First-principles data

Q: What does r2SCAN give for Ni3Cu7 (Cm)?
A: The density of states within about 0.2 eV of the Fermi level is 0.570 states/eV per atom.

Q: What does rVV10 give for C20H20F6O4PS12 (P-1) (1.5 GPa)?
A: The density of states within about 0.4 eV of the Fermi level is 0.063 states/eV per atom.

Task: estimate the r2SCAN result for Tl2NbBr4I2 (I4/mmm).
Answer: volume 34.4 Å³/atom

Task: estimate the PBEsol result for C4H7I2NTe2 (Cc) (+2.4% uniaxial strain along [001]).
Answer: hole mass (harmonic mean over directions) 3.171 m_e